CsCl-type ruthenium monosilicide in #221, Sc_Ru, 1 in 16 by DFT (r2SCAN) -> lattice constant a 2.937 Å, mean distance from the doped site to its 8 nearest neighbours 2.647 Å, change in volume per atom 2.366 %